Simulation summary

Crystal & Method & Remark & Stretched Ru-C bond length in the TS geometry (bond breaking) [Å] & Absolute value of the transition-state imaginary frequency, frozen slab [1/cm] & q_Bader(ads) at the TS [e] & Zero-point energy correction to the forward activation energy [eV] \\
\hline
the reaction Ru(EtCp)2* → Ru(EtCp)* + (EtCp)* on Ru(10-11) & rev-vdW-DF2 & the saddle is mainly another motion than the bond's breaking & 2.20 & 76 & -0.17 & -0.09 \\